Calculated properties

According to r2SCAN meta-GGA, V2MoRh (Cmcm) has an absorption cross section per unit volume of a small sphere in water from 400 to 700 nm of 8.2 μm²/μm³ and an absorption cross section per unit volume of a small sphere in water from 700 to 1350 nm of 2.7 μm²/μm³. According to r²SCAN+rVV10 shifted to the HSE06 gap, C15H12ClN3O (P-1) has a refractive index n (λ → ∞) of 1.84, an electronic dielectric constant of 3.37, a n(589 nm) of 1.89, a long-wavelength birefringence of 0.457, a double refraction for 589 nm light of 0.520 and a V-number of 20.